Computed values

[rev-vdW-DF2] IrSeF [P3m1, trigonal]: directionally averaged hole effective mass (harmonic mean) = 0.632 m0, polycrystalline shear modulus in the Voigt-Reuss-Hill approximation = 31.51 GPa, VRH-averaged elastic modulus E = 80.07 GPa, elastic stiffness constant C11 = 171.4 GPa, elastic stiffness constant C12 = 59.14 GPa
[MACE-MPA-0 (machine-learned potential)] In4AlP4Sb [R3m, rhombohedral], under uniaxial strain of +1% in the [0001] direction: atomic volume = 27.1 Å³ per atom
[PET-OMAD-S (machine-learned potential)] SnPbSe2 [P4/mmm, tetragonal]: atomic volume = 27.4 Å³ per atom
[r2SCAN] GdYIn2Al4 [P4/mmm, tetragonal]: magnetization M = 0.89 μ_B/atom
[r2SCAN] Hf4InGa [Cmmm, orthorhombic], under uniaxial strain of -1.2% in the [010] direction: atomic volume = 20.7 Å³ per atom
[r2SCAN+D3(BJ)-ATM] C8H4Cl2N2 [C2/c, monoclinic] (remark: doubtful): directionally averaged hole effective mass (harmonic mean) = 1.970 m0
[HSE06] La2NiVO6 [R-3] (remark: not the ground state): theoretical bandgap energy = 2.74 eV
[HSE06] vacancy-ordered double perovskite Cs2TeI6: theoretical bandgap energy = 1.93 eV; vs experiment: optical gap 1.59 eV (approximate, UV-visible diffuse reflectance)
[revTPSS] BaTa4O6 [P4/mmm]: DOS near EF (about ±0.4 eV) = 0.206 states/eV per atom
[HSE06+D3(BJ)] TiPtSe2Te2 [P3m1, trigonal] (remark: doubtful: it includes the strain energy of another functional's geometry): formation energy from the elements = -0.70 eV/atom
[r2SCAN+rVV10] C5FeSe5 [C2/c, monoclinic]: average electron effective mass = 3.13 m0
[LDA] CuFe2Si [Fm-3m, cubic]: DOS near EF (about ±0.2 eV) = 0.995 states/eV per atom, Fermi velocity averaged over the Fermi surface = 2.590 10⁵ m/s, spin polarization around the Fermi energy = -54.15 %, largest local magnetic moment (spin contribution) = 1.023 μ_B